Computed values

r2SCAN meta-GGA predicts that a Ga atom (neighbours O at 1.89, 1.90, 1.91, 1.92 and 1.99 Å; nearest metal Ga at 2.76 Å; 4.85 Å from the defect) at an O vacancy holding one H (charge 0; as H on metal; the missing O was bonded to 3 Ga; nearest metals Ga at 2.0 Å, Ga at 2.1 Å, Ga at 2.1 Å, Ga at 3.0 Å and Ga at 3.2 Å) in amorphous Ga2O3 (remark: not checked against measurements; a learned potential made the glass; this method's Ga and In couplings were 30 to 70% too small in two measured radicals; the isotropic part lacks core polarization; this form is never the stable one in HSE06) has a ⁶⁹Ga isotropic hyperfine coupling constant of 48.0 MHz, a smallest-magnitude principal value of the ⁶⁹Ga hyperfine tensor of 42.3 MHz, an intermediate-magnitude ⁶⁹Ga A-tensor principal component of 42.6 MHz and a principal ⁶⁹Ga hyperfine coupling constant of largest magnitude of 59.1 MHz.
HSE06 on r²SCAN geometries predicts that a Ga atom (neighbours O at 1.81, 1.84, 1.86 and 1.86 Å; nearest metal Ga at 2.99 Å; 4.68 Å from the defect) at an O vacancy holding one H (charge 0; as H on metal; the missing O was bonded to 3 Ga; nearest metals Ga at 2.0 Å, Ga at 2.0 Å, Ga at 2.1 Å, Ga at 3.2 Å and Ga at 3.4 Å) in amorphous Ga-Zn oxide (Ga:Zn = 5:1) (remark: not checked against measurements; a learned potential made the glass; it may ionize in a larger cell; this method's Ga and In couplings were 30 to 70% too small in two measured radicals; the isotropic part lacks core polarization; this form is never the stable one in HSE06) has a ⁶⁹Ga isotropic hyperfine coupling constant of 176 MHz, a smallest-magnitude principal value of the ⁶⁹Ga hyperfine tensor of 172 MHz, an intermediate-magnitude ⁶⁹Ga A-tensor principal component of 173 MHz and a principal ⁶⁹Ga hyperfine coupling constant of largest magnitude of 183 MHz.